{"formula": "an O vacancy near the interface of amorphous Al2O3 on amorphous InGaZn4O7", "case": "3.0 Å into the amorphous Al2O3 from interface 1, at a site bonded to 3 Al", "xc": "hybrid DFT (HSE06)", "remark": "one site in one model; this method missed its lab check", "isotropic hyperfine coupling constant A_iso of the 27Al nucleus with the most spin density, charge state +1 [MHz]": 408.0}
{"formula": "H-decorated O vacancy near the interface of amorphous Al₂O₃ on amorphous SiO₂", "case": "within non-crystalline Al₂O₃, 0.6 Å from interface no. 1", "xc": "hybrid DFT (HSE06)", "remark": "one site in one model; this method missed its lab check", "isotropic hyperfine coupling constant A_iso of the 27Al nucleus with the most spin density, charge state 0 [MHz]": 665.2}
{"formula": "V_O near the Al₂O₃/GaN(0001) interface", "case": "3.1 Å into amorphous Al₂O₃ from interface 1 (Ga face, (0001), of GaN), site bonded to 3 Al", "xc": "hybrid DFT (HSE06)", "remark": "one site in one model; this method missed its lab check", "isotropic hyperfine coupling constant A_iso of the 27Al nucleus with the most spin density, charge state +1 [MHz]": 762.9}
{"formula": "substitutional Al at a Si dangling-bond site back-bonded to three N atoms near the SiO₂/Si₃N₄ interface", "case": "within non-crystalline Si₃N₄, 2.0 Å from interface no. 1", "xc": "hybrid DFT (HSE06)", "remark": "one site in one model; this method missed its lab check", "isotropic hyperfine coupling constant A_iso of the 27Al nucleus with the most spin density, charge state -3 [MHz]": 830.9}
{"formula": "O vacancy near the Al₂O₃/4H-SiC(0001) interface", "case": "4.8 Å deep in a-Al₂O₃ on Si-face 4H-SiC (0001), interface 1, 4 Al neighbours", "xc": "hybrid DFT (HSE06)", "remark": "one site in one model; this method missed its lab check", "isotropic hyperfine coupling constant A_iso of the 27Al nucleus with the most spin density, charge state +1 [MHz]": 235.8}
{"formula": "interstitial H near the interface of Al2O3 on As-terminated In0.5Ga0.5As(001)", "case": "In₀.₅Ga₀.₅As side, 1.6 Å from interface 2, where Al₂O₃ meets the lower As-terminated (001) surface of In₀.₅Ga₀.₅As, binds to 1 As in charge state +1 and to 1 As in charge state -1", "xc": "hybrid DFT (HSE06)", "remark": "one site in one model; this method missed its lab check", "isotropic hyperfine coupling constant A_iso of the 27Al nucleus with the most spin density, charge state 0 [MHz]": 503.6}
{"formula": "an O vacancy near the interface of amorphous Al2O3 on amorphous In3GaZn2O8", "case": "2.1 Å into the amorphous Al2O3 from interface 2, at a site bonded to 2 Al", "xc": "hybrid DFT (HSE06)", "remark": "one site in one model; this method missed its lab check", "isotropic hyperfine coupling constant A_iso of the 27Al nucleus with the most spin density, charge state +1 [MHz]": 472.3}
{"formula": "near-interface O vacancy in a-Al₂O₃/β-Ga₂O₃(2̄01)", "case": "layer: amorphous Al₂O₃, distance from interface 2: 4.4 Å, bonded atoms: 3 Al", "xc": "hybrid DFT (HSE06)", "remark": "one site in one model; this method missed its lab check", "isotropic hyperfine coupling constant A_iso of the 27Al nucleus with the most spin density, charge state +1 [MHz]": 374.5}
{"formula": "an O vacancy with added H near the interface of amorphous Al2O3 on amorphous InGaZnO4", "case": "2.0 Å into the amorphous Al2O3 from interface 2", "xc": "hybrid DFT (HSE06)", "remark": "one site in one model; the passivant doesn't stay bonded at the defect; this method missed its lab check", "isotropic hyperfine coupling constant A_iso of the 27Al nucleus with the most spin density, charge state +2 [MHz]": 851.6}
{"formula": "V_O near the Al₂O₃/Al₀.₂₅Ga₀.₇₅N(0001) interface", "case": "4.8 Å into amorphous Al₂O₃ from interface 1 (Ga face, (0001), of Al₀.₂₅Ga₀.₇₅N), site bonded to 3 Al", "xc": "hybrid DFT (HSE06)", "remark": "one site in one model; this method missed its lab check", "isotropic hyperfine coupling constant A_iso of the 27Al nucleus with the most spin density, charge state +1 [MHz]": 453.2}